DFT results

Within PET-MAD-S 1.6 (machine-learned potential), Mg2Cd3Se3Te2 in R3m is found to have a bulk modulus K of 42 GPa.
Mg2Cd2HgSeTe4 in C2 was studied in PET-OMat-S+D3(BJ) (machine-learned potential), where its bulk modulus K equals 41 GPa.